DFT results

1. α-cristobalite SiO2(101) with 4.9 single Si-OH groups per nm², reaction O-Ru(EtCp)* + N2H4 → O-Ru(NHNH2)* + EtCpH (co-reactant's ligand exchange; following O-H* + Ru(EtCp)(dmpd) → O-Ru(EtCp)* + Hdmpd; the grafted Ru is bonded to one O and one OH of the surface; dmpd = 2,4-dimethylpentadienyl), 1.63 nm² cell: transition-state theory on HSE06-D3(BJ)//r²SCAN+rVV10 (remark: r2SCAN+rVV10 missed its lab check on barriers; a spin crossing wasn't calculated; the products lie above the transition state; the reference surface relaxed to a lower form) log10 of the rate constant in s⁻¹ from the adsorbed state at 100 °C -12.2, log10 of the rate constant in s⁻¹ from the adsorbed state at 200 °C -7.1, log10 of the rate constant in s⁻¹ from the adsorbed state at 300 °C -3.7, log10 of the rate constant in s⁻¹ from the adsorbed state at 400 °C -1.3
2. otherwise Cl-covered Si(001)-2×1, reaction Si2H6(g) → SiH3* + SiH3* (dissociative adsorption) at the two atoms of one dimer (bare Si and bare Si), 2.36 nm² cell: transition-state theory on HSE06-D3(BJ)//r²SCAN+rVV10 with a CCSD(T) cluster correction (remark: r2SCAN+rVV10 missed its lab check on barriers) log10 of the rate constant in s⁻¹ from the adsorbed state at 800 °C 9.7, log10 of the rate constant in s⁻¹ from the adsorbed state at 1000 °C 10.1
3. otherwise clean Ge(001)-2×1, with its top layer of Si, reaction H* + H* → H2(g) (recombinative desorption) at the two atoms of one dimer (Si-H and Si-H), 2.56 nm² cell: transition-state theory on HSE06-D3(BJ)//r²SCAN+rVV10 (remark: r2SCAN+rVV10 missed its lab check on barriers) log10(k/s⁻¹) at 300 °C -7.3, log10(k/s⁻¹) at 400 °C -4.2, log10(k/s⁻¹) at 500 °C -1.9